First-principles data

Ru in P6_3/mmc, C–vacancy complex, vacancies in equilibrium, under 1 bar each of CH4 and H2, if no compound forms by PBEsol on rescaled r2SCAN geometries (remark: not checked against measurements) => log10 of the solubility in C atoms per host atom (100 °C) -55.5, log10 of the solubility in C atoms per host atom (400 °C) -28.0, log10 of the solubility in C atoms per host atom (800 °C) -15.1
TiSi2 in Fddd, interstitial C, under 1 bar each of CH4 and H2, if no compound forms by r2SCAN+rVV10 on rescaled r2SCAN geometries (remark: not checked against measurements) => log10 of the solubility in C atoms per host atom (100 °C) -32.4, log10 of the solubility in C atoms per host atom (400 °C) -15.6, log10 of the solubility in C atoms per host atom (800 °C) -7.5
Ti in P6_3/mmc, C_i center, under 1 bar each of CH4 and H2, if no compound forms by RPBE on rescaled r2SCAN geometries (remark: the same calculation in r2SCAN missed its lab check on heats of solution; beyond the dilute limit, so only a formal value) => log10 of the solubility in C atoms per host atom (100 °C) 13.6, log10 of the solubility in C atoms per host atom (400 °C) 9.9, log10 of the solubility in C atoms per host atom (800 °C) 8.4
Ir in Fm-3m, C–vacancy complex, vacancies in equilibrium, under 1 bar each of CH4 and H2, if no compound forms by r2SCAN+rVV10 on rescaled r2SCAN geometries (remark: not checked against measurements) => log10 of the solubility in C atoms per host atom (100 °C) -51.8, log10 of the solubility in C atoms per host atom (400 °C) -26.1, log10 of the solubility in C atoms per host atom (800 °C) -13.9
Co in Fm-3m, C_i center, ferromagnetic, under 1 bar each of CH4 and H2, if no compound forms by PBEsol on rescaled RPBE geometries (remark: the same calculation in RPBE missed its lab check on heats of solution) => log10 of the solubility in C atoms per host atom (100 °C) -10.4, log10 of the solubility in C atoms per host atom (400 °C) -3.4